Q: What does r2SCAN give for a two-dimensional structure of P2Se3 (uniaxial strain of -1% in the sheet plane, transverse to the shortest primitive vector)?
A: The ionization potential (IP) is 5.6 eV.

Q: What does HSE06 give for a sheet of BiVBr6 (+1% uniaxial strain along a shortest lattice vector)?
A: The ionization potential (IP) is 7.4 eV.

Q: What does PBEsol give for a two-dimensional structure of WMoSe4?
A: The ionization potential (IP) is 5.3 eV.

Task: estimate the HSE06@PBE result for a two-dimensional structure of In2GaSe3 (+1% uniaxial strain along the shortest lattice vector, other dimensions fixed).
Answer: ionization potential (IP) 6.2 eV

Q: What does PBEsol give for a two-dimensional structure of ZrSe2?
A: The ionization potential (IP) is 5.5 eV.

Q: What does PBEsol give for a sheet of BO2N (+0.5% uniaxial strain in its plane, at right angles to a shortest lattice vector) (remark: doubtful)?
A: The ionization potential (IP) is 7.5 eV.

Task: estimate the PBEsol result for a two-dimensional structure of WSeTe (in-plane strain: +1%, biaxial) (remark: doubtful).
Answer: ionization potential (IP) 5.4 eV

Q: What does HSE06@PBE give for a two-dimensional structure of Bi5SbS9?
A: The ionization potential (IP) is 6.6 eV.

Task: estimate the HSE06@PBE result for a two-dimensional structure of Ge2NBr.
Answer: ionization potential (IP) 5.1 eV

Q: What does r²SCAN+D4 give for a sheet of InGaSSe (+3% biaxial strain in its plane)?
A: The ionization potential (IP) is 6.2 eV.

Q: What does revPBE+D3 give for a two-dimensional structure of As2S3 (keeping the As2Se3 lattice)?
A: The ionization potential (IP) is 5.7 eV.

Task: estimate the HSE06 result for a two-dimensional structure of NiPO3 (keeping the TiPO3 lattice).
Answer: ionization potential (IP) 8.5 eV

Q: What does PBE give for a two-dimensional structure of HfZrSe6 (in-plane strain: +2%, biaxial) (remark: doubtful)?
A: The ionization potential (IP) is 5.3 eV.

Task: estimate the PBEsol result for a two-dimensional structure of Zr2N2ClBr (remark: doubtful).
Answer: ionization potential (IP) 6.3 eV

Q: What does PBEsol give for a two-dimensional structure of Ge2Sb2S5?
A: The ionization potential (IP) is 5.4 eV.

Task: estimate the LDA result for a two-dimensional structure of Bi5SbSe9.
Answer: ionization potential (IP) 6.1 eV